First-principles data

LaFCl2 (C2/c), on the lattice of TbFCl2
functional: PBEsol+SOC
calculated energy band gap: 4.63 eV

SrMn2H6 (P6/mmm)
functional: PBEsol
calculated energy band gap: 0.00 eV